DFT results

crystal	space group	case	theory	result
La3Bi2S	P-3m1	Se substituting for S, 1 in 4	HSE06	DOS within ~0.4 eV of EF 0.291 states/eV per atom
CoCuAl3	R3m, no. 160	Pb incorporated on the Al sublattice (Pb_Al) (next to 3 Co), 1 in 21	r2SCAN	DOS within ~0.4 eV of EF 0.434 states/eV per atom; spin polarization around the Fermi energy -27.42 %; total spin moment ms of the cell 10.16 μ_B; maximum spin magnetic moment on a single atom 1.707 μ_B